Computed values

| Compound | System | Functional | Remark | Reaction energy (final less initial state) [eV] |
|---|---|---|---|---|
| intact Hf–O bond near the interface of non-crystalline HfO2 on a monolayer of MoS2 | 2.1 Å into the amorphous HfO2 from interface 1, total charge 0, reaction: Hf-O + HF → Hf-F + H-O | RPBE | one path at one site in one model; the start was held apart, and is no minimum; not checked against measurements | -1.34 |